Computed values

At the MS0 level, a sulfur atom occupying a bromine lattice site (S_Br) in hexagonal Br3 Fr1 Mn1 (P63/mmc) (1 in 18) (remark: not the ground state) shows a total spin moment m_s of the cell of 29 μB and a largest atomic spin magnetic moment of 4.530 μB.
According to r2SCAN meta-GGA, a bromine atom occupying a sulfur lattice site (Br_S) in tetragonal uranium oxysulfide (UOS) (P4/nmm) (1 in 8) has a total spin moment m_s of the cell of 17 μB and a largest atomic spin magnetic moment of 2.166 μB.
According to PBEsol+D3, a neutral hydrogen interstitial (H_i) in rhombohedral Cl1 Cs1 F6 (R-3) (24-atom cell) has a total spin moment m_s of the cell of 1 μB and a largest atomic spin magnetic moment of 0.420 μB.
According to HSE06 hybrid DFT, a neutral phosphorus vacancy defect (Vac_P) (6-fold site) in monoclinic Au2 Cs3 P2 Rb1 (Pm) (32-atom cell) (remark: doubtful) has a total spin moment m_s of the cell of 1 μB.
At the r2SCAN meta-GGA level, a sulfur atom occupying an oxygen lattice site (S_O) (site 2 of 4) in triclinic O7 P2 V1 (P1) (1 in 28) shows a total spin moment m_s of the cell of 4 μB and a largest atomic spin magnetic moment of 0.792 μB.
According to r2SCAN meta-GGA, a boron atom occupying a carbon lattice site (B_C) in rhombohedral C2 Cd1 Fe1 O6 (R-3) (1 in 8) has a total spin moment m_s of the cell of 17 μB and a largest atomic spin magnetic moment of 3.821 μB.
At the GGA-PBEsol level, an arsenic atom occupying a sulfur lattice site (As_S) (site 2 of 3) in orthorhombic S3 Sr2 Zn1 (Pnma) (1 in 24) shows a total spin moment m_s of the cell of 1 μB and a largest atomic spin magnetic moment of 0.331 μB.
At the GGA-PBEsol level, a neutral aluminum-on-arsenic antisite defect (Al_As) in orthorhombic Al1 As2 Ga3 Sb2 (Cmm2) (32-atom cell) (remark: doubtful) shows a total spin moment m_s of the cell of 0.296 μB and a largest atomic spin magnetic moment of 0.037 μB.